First-principles data

According to r2SCAN+rVV10, bis(ethylcyclopentadienyl)ruthenium adsorbed on a full inhibitor layer of diethyl sulfide (bound by Et2S → C2H5S* + C2H5*; 2.5 per nm²) on clean Ru(0001) (supercell area of 1.57 nm²) has a min. d(H···H) between adsorbate and inhibitor of 2.06 angstrom, a z-position of the precursor Ru relative to the top heavy atom of the undisturbed layer of 3.0 angstrom and a q_Bader of the adsorbed molecule of -0.01 e.

At the r2SCAN+rVV10 level, (cyclopentadienyl)tris(dimethylamido)hafnium adsorbed on a full inhibitor layer of ethanethiol (bound by EtSH → C2H5S* + ½ H2; 6.1 per nm²), less one molecule per cell, on clean W(110) (supercell area of 1.48 nm²) shows a min. d(H···H) between adsorbate and inhibitor of 2.18 angstrom, a z-position of the precursor Hf relative to the top heavy atom of the undisturbed layer of 3.2 angstrom and a q_Bader of the adsorbed molecule of 0.01 e.

According to r2SCAN+rVV10, bis(ethylcyclopentadienyl)ruthenium adsorbed on a full inhibitor layer of N,N-dimethylaniline (bound by PhNMe2 → C8H10N* + ½ H2; 2.2 per nm²) on bare TiN(100) slab (supercell area of 1.78 nm²) (remark: its electronic state is in doubt) has a min. d(H···H) between adsorbate and inhibitor of 2.08 angstrom, a z-position of the precursor Ru relative to the top heavy atom of the undisturbed layer of 2.7 angstrom and a q_Bader of the adsorbed molecule of -0.02 e.